Simulation summary

| Formula | Case | Method | Remark | Calculated energy band gap [eV] |
|---|---|---|---|---|
| cupric molybdate-III | -4.5% biaxial strain in the (010) plane | PBEsol+SOC | not the ground state | 0.00 |